With r2SCAN meta-GGA, we obtain for mercury dissolved at low concentration in TaRu₃ (Pm-3m) a heat of solution of Hg of 0.77 eV, a heat of solution of Hg at saturation of 0.77 eV and a change of volume by one atom of Hg of 4.9 Å³.
With r2SCAN meta-GGA, we obtain for mercury dissolved at low concentration in Nb₅N₆ (P6₃/mcm) a heat of solution of Hg of 4.41 eV, a heat of solution of Hg at saturation of 4.41 eV and a change of volume by one atom of Hg of 6.0 Å³.